tetragonal BaCoP2Rh in I-4m2, lattice parameters set to BaRhCoAs2 values by r2SCAN → mean distance to the closest neighbouring atom 2.537 Å, ⟨dNN⟩ (P site, 4-fold coordination) 2.299 Å
tetragonal zircon BiO4V, +1.6% [100] uniaxial strain, lateral dimensions fixed by HSE06 → mean distance to the closest neighbouring atom 1.819 Å, smallest first-neighbour distance of vanadium 1.702 Å, d_max from V to its first coordination shell 1.705 Å